Formula, Space group, Method, Energy of formation [eV per atom]
Zr3MoW2Si3, Amm2, DFT-PBEsol, -0.6